Calculated properties

With LAK ΔSCF on r²SCAN geometries, we obtain for an O atom (neighbours Zn at 1.98 Å (which has 4 O), In at 2.10 Å (4 O), Zn at 2.11 Å (4 O), In at 2.17 Å (5 O); 2.49 Å from the defect) at an O vacancy (charge +2; the missing O was bonded to 1 In, 1 Ga and 1 Zn; nearest metals Ga at 2.1 Å, In at 2.5 Å, Zn at 2.5 Å, In at 3.3 Å and Ga at 3.4 Å) in low-density amorphous InGaZnO$_{4}$ (4.75 g/cm³) (remark: not checked against measurements; a learned potential made the glass; without the cell's charged background, about 0.2 eV higher per unit of positive charge) an O 1s core-level binding energy shift relative to the O average in the defect-free film of 0.52 eV.